MgC2O4 (anhydrous magnesium oxalate) (space group P2_1/c) by HSE06 -> energy of formation -1.70 eV/atom; vs experiment: MgC2O4 (phase not stated): formation enthalpy = -1269 kJ/mol, or -1.8789 eV/atom (298 K)
Pb8BeMn8O11(BO3)7 (space group P1) by r2SCAN+U -> bulk modulus 68 GPa